Computed values

Compound  Symmetry  Case  Theory  Calculated band gap [eV]
Sr2MgO2I2  C2/m  +2% biaxial strain in the (001) plane  HSE06  4.50
Al5As4Bi  I-4  -  GW (G0W0@r²SCAN)  1.96